First-principles data

Sr3Sb4 (space group Fdd2); r2SCAN meta-GGA; atomic volume: 35.3 Å³ per atom
HfZrGe₂O₈ (space group I4̄); AM05 (remark: doubtful); directionally averaged hole effective mass (harmonic mean): 1.450 m0